r²SCAN+rVV10 run on Zn5Se4S (I-4), (312) surface finished: surface energy = 0.58 J/m2
DFT (r2SCAN) run on Sc20O19 (110) (I4/m) finished: surface energy = 1.36 J/m2
r²SCAN+rVV10 run on GaSb2Te (110) (P4/mmm) finished: surface energy = 0.41 J/m2
r²SCAN+rVV10 run on NiAs-type CoAs (10-11) finished: surface energy = 1.48 J/m2
DFT (r2SCAN) run on Na2NiF4 (Pbam), (110) surface finished: surface energy = 0.67 J/m2
DFT (r2SCAN) run on elpasolite Cs2NaGdCl6 (210) finished: surface energy = 0.25 J/m2
DFT (LDA) run on CaGa5 (10-11) (P6/mmm) finished: surface energy = 0.62 J/m2
DFT (r2SCAN) run on Ba5Ta4O15 (0001) (P-3m1) finished: surface energy = 0.69 J/m2
DFT (r2SCAN) run on CdZn4Te5 (10-11) (P3m1) (remark: may be polar) finished: surface energy = 0.34 J/m2
DFT (r2SCAN) run on CaPd2In (P63/mmc), (10-16) surface finished: surface energy = 0.96 J/m2
r²SCAN+rVV10 run on PdSnSe2 (Pmn21), (121) surface finished: surface energy = 0.71 J/m2
DFT (r2SCAN) run on Zr6ON (10-14) (R32) finished: surface energy = 1.99 J/m2
DFT (r2SCAN) run on Y2Ni2Cu (Immm), (112) surface, no spin finished: surface energy = 1.35 J/m2
DFT-PBEsol run on Nb4CoSi (102) (P4/mcc), non-spin-polarized finished: surface energy = 2.80 J/m2
DFT (r2SCAN) run on HfTa2C2 (010) (Immm) finished: surface energy = 2.31 J/m2
r²SCAN+rVV10 run on AgPbBr3 (R3c), (21-31) surface (remark: perhaps lowered by a distortion) finished: surface energy = 0.31 J/m2
r²SCAN+rVV10 run on Cs2NaGaP2 (010) (Ibam) finished: surface energy = 0.18 J/m2
r²SCAN+rVV10 run on Li2Ga2TeS3 (30-1) (C2) finished: surface energy = 0.61 J/m2
RPBE run on Cu3Pd13S7 (R3m), (11-20) surface finished: surface energy = 0.66 J/m2
DFT (r2SCAN) run on Zr2Ti3Si4 (P21/c), (001) surface finished: surface energy = 2.30 J/m2
DFT-PBEsol run on W5Si3-type V5Si3 (112) finished: surface energy = 2.74 J/m2
RPBE run on CePd7Au4 (120) (P-1) finished: surface energy = 0.83 J/m2
DFT (r2SCAN) run on CaMg2Sb2 (10-12) (P-3m1) finished: surface energy = 0.62 J/m2
DFT (r2SCAN) run on MnFe4Si3 (011) (Amm2) finished: surface energy = 2.06 J/m2